Within r2SCAN molecular dynamics, one impact of a neutral 6.8 eV Xe atom on adsorbate-free Pt(111) (incident at 30° from the normal, on a line that passes 1.75 Å from Pt at the top and 1.50 Å from Pt at the top, slab at 0 K, depths below the host's highest atom, negative above it) (remark: one trajectory, not a mean) is found to have a net potential-energy increase ΔEp after 113.5 fs of 2.48 eV, a net potential-energy increase ΔEp after 149.5 fs of 2.51 eV, a net potential-energy increase ΔEp after 209.5 fs of 2.39 eV, a net potential-energy increase ΔEp after 269.5 fs of 2.49 eV, a net potential-energy increase ΔEp after 299.5 fs of 2.03 eV and a net potential-energy increase ΔEp after 359.5 fs of 1.12 eV.